Simulation summary

Co4CuAl5 (P4/mmm) | PBEsol+DMFT | largest persistent d-electron local moment in the paramagnet 0.163 Bohr magnetons | largest instantaneous d-shell magnetic moment 1.317 Bohr magnetons | quasiparticle mass enhancement 1.351
Cr2Lu2C3 (C2/m), +1.6% biaxial strain in (100), no Poisson relaxation | DFT-PBEsol (remark: doubtful: the average over energy may be far from the value at the Fermi level itself, and can even change the other way) | density of electronic states g(E) within roughly 0.2 eV on either side of the Fermi level 0.615 states/eV per atom